First-principles data

Calculations on InTa2Se4 (Imm2) with r2SCAN+rVV10 yield an average atomic basin volume of indium from Bader analysis of 29.1 Å3, an average atomic basin volume of tantalum from Bader analysis of 14.3 Å3 and an average atomic basin volume of selenium from Bader analysis of 27.2 Å3. With r2SCAN, we obtain for Sc5In (Amm2) an average atomic basin volume of scandium from Bader analysis of 20.1 Å3 and an average atomic basin volume of indium from Bader analysis of 38.2 Å3. With r2SCAN, we obtain for TmHO (F-43m, cubic) an average atomic basin volume of thulium from Bader analysis of 12.6 Å3, an average atomic basin volume of oxygen from Bader analysis of 13.9 Å3 and an average atomic basin volume of hydrogen from Bader analysis of 7.9 Å3. Calculations on K7CaY2B15O30 (R32, rhombohedral) with r2SCAN yield an average atomic basin volume of potassium from Bader analysis of 20.8 Å3, an average atomic basin volume of calcium from Bader analysis of 12.5 Å3, an average atomic basin volume of yttrium from Bader analysis of 12.7 Å3, an average atomic basin volume of boron from Bader analysis of 1.6 Å3 and an average atomic basin volume of oxygen from Bader analysis of 17.6 Å3. Calculations on CsDyS2 (P63/mmc, hexagonal) with r2SCAN+rVV10 yield an average atomic basin volume of cesium from Bader analysis of 34.7 Å3, an average atomic basin volume of dysprosium from Bader analysis of 15.9 Å3 and an average atomic basin volume of sulfur from Bader analysis of 31.6 Å3. Calculations on Fr2SnP2 (Ibam, orthorhombic) with r2SCAN+rVV10 yield an average atomic basin volume of francium from Bader analysis of 45.3 Å3, an average atomic basin volume of tin from Bader analysis of 20.8 Å3 and an average atomic basin volume of phosphorus from Bader analysis of 39.2 Å3. Calculations on TiPd4Au (Cmme, orthorhombic) with r2SCAN yield an average atomic basin volume of titanium from Bader analysis of 9.7 Å3, an average atomic basin volume of palladium from Bader analysis of 15.9 Å3 and an average atomic basin volume of gold from Bader analysis of 18.3 Å3. With r2SCAN, we obtain for RhPt3Ge2 (Pmc21, orthorhombic) an average atomic basin volume of rhodium from Bader analysis of 15.7 Å3, an average atomic basin volume of platinum from Bader analysis of 17.4 Å3 and an average atomic basin volume of germanium from Bader analysis of 11.3 Å3. With r2SCAN, we obtain for YNi2Zn10 (Fmmm, orthorhombic) an average atomic basin volume of yttrium from Bader analysis of 15.4 Å3, an average atomic basin volume of nickel from Bader analysis of 13.1 Å3 and an average atomic basin volume of zinc from Bader analysis of 14.6 Å3. Calculations on Rh5PtZn6 (Cmmm, orthorhombic) with r2SCAN yield an average atomic basin volume of rhodium from Bader analysis of 16.1 Å3, an average atomic basin volume of platinum from Bader analysis of 18.3 Å3 and an average atomic basin volume of zinc from Bader analysis of 10.3 Å3. With r2SCAN, we obtain for Y4W2Zn3C3 (C2/c) an average atomic basin volume of yttrium from Bader analysis of 15.3 Å3, an average atomic basin volume of tungsten from Bader analysis of 17.4 Å3, an average atomic basin volume of zinc from Bader analysis of 22.8 Å3 and an average atomic basin volume of carbon from Bader analysis of 14.4 Å3. With r2SCAN, we obtain for WCoPt6 (C2/m) an average atomic basin volume of tungsten from Bader analysis of 12.3 Å3, an average atomic basin volume of cobalt from Bader analysis of 10.2 Å3 and an average atomic basin volume of platinum from Bader analysis of 16.1 Å3. With r2SCAN, we obtain for Ti8FeSi2 (Immm, orthorhombic) an average atomic basin volume of titanium from Bader analysis of 12.4 Å3, an average atomic basin volume of iron from Bader analysis of 21.9 Å3 and an average atomic basin volume of silicon from Bader analysis of 24.3 Å3. Calculations on CoU2S5 (C2/c, monoclinic) with r2SCAN yield an average atomic basin volume of cobalt from Bader analysis of 10.7 Å3, an average atomic basin volume of uranium from Bader analysis of 18.4 Å3 and an average atomic basin volume of sulfur from Bader analysis of 22.1 Å3. With r2SCAN, we obtain for CrMnCoGe (F-43m, cubic) an average atomic basin volume of chromium from Bader analysis of 10.6 Å3, an average atomic basin volume of manganese from Bader analysis of 11.8 Å3, an average atomic basin volume of cobalt from Bader analysis of 11.8 Å3 and an average atomic basin volume of germanium from Bader analysis of 14.8 Å3. With r2SCAN, we obtain for LaCoNiSi2 (I-4m2, tetragonal) an average atomic basin volume of lanthanum from Bader analysis of 19.9 Å3, an average atomic basin volume of cobalt from Bader analysis of 14.0 Å3, an average atomic basin volume of nickel from Bader analysis of 14.2 Å3 and an average atomic basin volume of silicon from Bader analysis of 16.7 Å3. Calculations on MgNiBr4 (R-3m, rhombohedral) with r2SCAN+U+rVV10 yield an average atomic basin volume of magnesium from Bader analysis of 5.7 Å3, an average atomic basin volume of nickel from Bader analysis of 11.3 Å3 and an average atomic basin volume of bromine from Bader analysis of 33.3 Å3. With r2SCAN+U+rVV10, we obtain for PbV(OH)2F3 (P-1, triclinic) an average atomic basin volume of lead from Bader analysis of 21.2 Å3, an average atomic basin volume of vanadium from Bader analysis of 7.8 Å3, an average atomic basin volume of oxygen from Bader analysis of 14.2 Å3, an average atomic basin volume of hydrogen from Bader analysis of 1.5 Å3 and an average atomic basin volume of fluorine from Bader analysis of 14.0 Å3. Calculations on MnCr3O8 (Cmc21) with r2SCAN+U yield an average atomic basin volume of manganese from Bader analysis of 6.8 Å3, an average atomic basin volume of chromium from Bader analysis of 7.0 Å3 and an average atomic basin volume of oxygen from Bader analysis of 12.1 Å3. Calculations on VCuAl2 (P4/mmm, tetragonal) with r2SCAN yield an average atomic basin volume of vanadium from Bader analysis of 13.3 Å3, an average atomic basin volume of copper from Bader analysis of 17.5 Å3 and an average atomic basin volume of aluminum from Bader analysis of 11.8 Å3. With r2SCAN, we obtain for Mg3Rh2In2 (R-3m) an average atomic basin volume of magnesium from Bader analysis of 6.5 Å3, an average atomic basin volume of rhodium from Bader analysis of 30.6 Å3 and an average atomic basin volume of indium from Bader analysis of 23.8 Å3. Calculations on Rb2Sc2PaSe6 (C2/m, monoclinic) with r2SCAN+rVV10 yield an average atomic basin volume of rubidium from Bader analysis of 28.9 Å3, an average atomic basin volume of scandium from Bader analysis of 11.0 Å3, an average atomic basin volume of protactinium from Bader analysis of 21.1 Å3 and an average atomic basin volume of selenium from Bader analysis of 37.2 Å3. With r2SCAN, we obtain for Ba4Zr3TiO12 (I4mm, tetragonal) an average atomic basin volume of barium from Bader analysis of 22.0 Å3, an average atomic basin volume of zirconium from Bader analysis of 9.8 Å3, an average atomic basin volume of titanium from Bader analysis of 7.1 Å3 and an average atomic basin volume of oxygen from Bader analysis of 13.5 Å3. With r2SCAN+rVV10, we obtain for C7H5NO3S (P21/c, monoclinic) an average atomic basin volume of carbon from Bader analysis of 10.3 Å3, an average atomic basin volume of hydrogen from Bader analysis of 5.4 Å3, an average atomic basin volume of oxygen from Bader analysis of 18.8 Å3, an average atomic basin volume of nitrogen from Bader analysis of 14.4 Å3 and an average atomic basin volume of sulfur from Bader analysis of 6.0 Å3.